{"compound": "orthorhombic CuGa3Pd4Y2", "space_group": "C222", "system": "Li_Pd (site 2 of 3), on 1 of 12 sublattice sites", "method": "PBEsol", "remark": "doubtful: it relaxed to a cell whose proportions differ from the given one's by over 8%", "electronic DOS in a window of about ±0.4 eV centered on the Fermi energy [states/eV per atom]": 0.529}